Computed values

## La$_{3}$SbN (R-3m, No. 166)
r2SCAN meta-GGA results
shear modulus: 30 GPa
Young's modulus (Y): 78 GPa